Simulation summary

* intermetallic Nb3Al in Pm-3n: PBEsol on rescaled r²SCAN geometries bulk DOS at the Fermi level 1.70 states/(eV atom)